Computed values

Compound & Symmetry & Case & Functional & Remark & Result & experiment \\
\hline
TiWAl & Fmm2 & -2.4% uniaxial strain along [010] & LAK & - & DOS within ~0.2 eV of EF 0.746 states/eV per atom & - \\
tin lead germanide SnPbGe₂ & R3m & -0.5% [0001] uniaxial strain & RPBE & - & DOS within ~0.2 eV of EF 0.139 states/eV per atom; E_strain 0.149 meV atom⁻¹; σ (uniaxial, tension positive) -0.323 GPa & - \\
Co-Cu compound Co₂Cu & I4/mmm & - & RPBE & - & DOS within ~0.2 eV of EF 0.920 states/eV per atom; ⟨vF⟩ 3.496 10⁵ m/s; DOS spin polarization near EF -67.99 %; largest atomic spin magnetic moment 1.606 μB & - \\
zirconium hafnium niobium nitride ZrHfNbN₃ & Imm2 & same cell size and shape as ZrTiNbN₃ & GGA-PBEsol & - & DOS within ~0.2 eV of EF 0.313 states/eV per atom & - \\
AgS & F-43m & on the lattice of AgSe & LDA & - & DOS within ~0.2 eV of EF 0.980 states/eV per atom; ⟨vF⟩ 4.449 10⁵ m/s & - \\
TaTi3Si4 & Pmmm & +1.6% uniaxial strain along [100] & SCAN & - & DOS within ~0.2 eV of EF 0.540 states/eV per atom & - \\
NbSTe & R3m & - & SCAN & - & DOS within ~0.2 eV of EF 1.068 states/eV per atom; ⟨vF⟩ 1.838 10⁵ m/s & - \\
Sr₂GeReO₆ & P3̄m1 & - & BLYP & not the ground state & DOS within ~0.2 eV of EF 0.243 states/eV per atom; DOS spin polarization near EF 40.80 %; largest atomic spin magnetic moment 2.080 μB & - \\
hafnium zirconium nitride Hf₃ZrN₂ & Amm2 & +0.75% isotropic strain within the (100) plane & GGA-PBE & - & DOS within ~0.2 eV of EF 0.439 states/eV per atom; E_strain 2.128 meV atom⁻¹; mean biaxial stress (tension positive) 2.937 GPa & - \\
rutile CrO2 & P42/mnm & started as rutile & GGA-PBEsol & - & DOS within ~0.2 eV of EF 0.255 states/eV per atom; DOS spin polarization near EF 100 %; largest atomic spin magnetic moment 1.717 μB & - \\
copper nickel indium antimonide Cu₃Ni₃In₂Sb₂ & Pmm2 & -2.4% isotropic strain within the (001) plane & GGA-PBEsol & doubtful: the k-mesh, or the interpolation on it, may be too coarse & DOS within ~0.2 eV of EF 0.354 states/eV per atom & - \\
barium calcium chromium oxide BaCaCr₂O₆ & P4/mmm & - & PBE+U & not the ground state & DOS within ~0.2 eV of EF 0.659 states/eV per atom; DOS spin polarization near EF 90.23 %; largest atomic spin magnetic moment 2.363 μB & - \\
Mo-Ag compound MoAg & P4/mmm & - & LDA & - & DOS within ~0.2 eV of EF 0.644 states/eV per atom; ⟨vF⟩ 6.126 10⁵ m/s & - \\
SnGeSe₄ & P2/m & uniaxial [001] strain of +2%, laterally clamped & LDA & doubtful & DOS within ~0.2 eV of EF 0.166 states/eV per atom & - \\
Ni-Ag-Sn compound Ni₃Ag₃Sn₂ & Amm2 & -3% biaxial (001) strain at constant perpendicular cell length & GGA-PBEsol & - & DOS within ~0.2 eV of EF 0.534 states/eV per atom; E_strain 28.84 meV atom⁻¹; mean biaxial stress (tension positive) -10.88 GPa & - \\
WO2Cl & P4/mmm & +0.8% biaxial strain in the (001) plane & r²SCAN & doubtful & DOS within ~0.2 eV of EF 0.317 states/eV per atom & - \\
Sb₂AlP₂As & P3m1 & same cell size and shape as In₂AlP₂As & r²SCAN+D4 & - & DOS within ~0.2 eV of EF 0.532 states/eV per atom & - \\
Zn-In compound ZnIn₂ & I4/mcm & uniaxial [001] strain of +2.4%, laterally clamped & AM05 & - & DOS within ~0.2 eV of EF 0.362 states/eV per atom & - \\
silver indium antimonide Ag₃In₃Sb₂ & Pmm2 & - & PW91 & - & DOS within ~0.2 eV of EF 0.407 states/eV per atom & - \\
tetrataenite (NiFe) & - & +3% biaxial (100) strain at constant perpendicular cell length & WC & - & DOS within ~0.2 eV of EF 0.664 states/eV per atom; ⟨vF⟩ 4.510 10⁵ m/s; DOS spin polarization near EF -39.12 %; largest atomic spin magnetic moment 2.631 μB & unstrained Fe0.5Ni0.5 (alloy, Fm-3m): ordered moment 2.6 μB (for Fe, neutron diffraction and magnetometry) \\
L21 NbRu₂Al & - & P = 3 GPa & GGA-PBE & - & DOS within ~0.2 eV of EF 0.079 states/eV per atom & - \\
diamond-structure elemental lead & - & - & GGA-PBE & - & DOS within ~0.2 eV of EF 0.303 states/eV per atom; ⟨vF⟩ 7.676 10⁵ m/s; Hill shear modulus 8.90 GPa; Young's modulus (Voigt–Reuss–Hill average) 23.96 GPa; c11 32.71 GPa; c12 22.42 GPa & Pb (Fm-3m): shear modulus 5.4 GPa (approximate); Pb (fcc, Fm-3m): Young's modulus 16 GPa (298 K) \\
W-Mo compound WMo & Imma & -1.2% [010] uniaxial strain & GGA-PBEsol & - & DOS within ~0.2 eV of EF 0.523 states/eV per atom; E_strain 2.686 meV atom⁻¹; σ (uniaxial, tension positive) -4.447 GPa & - \\
manganese cobalt sulfide MnCoS & F4̄3m & - & GGA-PBE & - & DOS within ~0.2 eV of EF 0.706 states/eV per atom; ⟨vF⟩ 2.225 10⁵ m/s; DOS spin polarization near EF 97.76 %; largest atomic spin magnetic moment 3.319 μB & - \\